Simulation summary

According to r2SCAN, CaYIr2Ga (Imm2, No. 44) has a Debye temperature derived from elastic moduli of 264.9 K. At the MACE-MPA-0 (machine-learned potential) level, Ga6N3P2As (Pmm2) shows a Debye temperature derived from elastic moduli of 354.9 K. According to r2SCAN, BaSrSbCl (R3m, No. 160) has a Debye temperature derived from elastic moduli of 158.0 K. At the r2SCAN level, YInHf2O7 (Imma, No. 74) shows a Debye temperature derived from elastic moduli of 470.8 K. According to MACE-MPA-0 (machine-learned potential), InGa4AsPSb3 (P1, No. 1) has a Debye temperature derived from elastic moduli of 244.1 K. According to PBEsol, Sc6SiTe4S (C2/m, No. 12) has a Debye temperature derived from elastic moduli of 332.7 K. According to SOGGA, YHfIr2 (P4/mmm, No. 123) has a Debye temperature derived from elastic moduli of 255.6 K. At the BEEF-vdW level, Sr2AsCl (R-3m, No. 166) shows a Debye temperature derived from elastic moduli of 221.5 K. At the r2SCAN level, Mg5Cd (Amm2, No. 38) (same cell size and shape as Mg5In) shows a Debye temperature derived from elastic moduli of 314.8 K. At the PBEsol level, BaZnGa2 (Cmcm, No. 63) shows a Debye temperature derived from elastic moduli of 220.9 K. According to PBEsol, nickel (Ni) has a Debye temperature derived from elastic moduli of 514.9 K. In experiments on Ni (Fm-3m), the Debye temperature is 450 K (calorimetric, low-temperature limit). At the r2SCAN level, Zr2BC (Cmcm, No. 63) (same cell size and shape as Zr2BN) shows a Debye temperature derived from elastic moduli of 685.9 K. According to r2SCAN, MgIn2GeN4 (I-42m) has a Debye temperature derived from elastic moduli of 482.1 K. According to r2SCAN, RbCoO2 (P6_3/mmc, No. 194) has a Debye temperature derived from elastic moduli of 539.2 K. According to PBEsol, Cs3RbSe2 (P-4m2, No. 115) has a Debye temperature derived from elastic moduli of 112.2 K. According to WC, LaBiCu2O4 (P-3m1, No. 164) has a Debye temperature derived from elastic moduli of 244.4 K.